First-principles data

r2SCAN meta-GGA run on Al at the Σ5 (001) twist grain boundary in fcc Cu, solute at its minimum-energy site, area per solute 0.64 nm² finished: shortest Al-Cu distance from the solute = 2.63 Å, Bader charge of the Al solute = 1.48 e, Voronoi volume of the Al solute = 13.2 Å³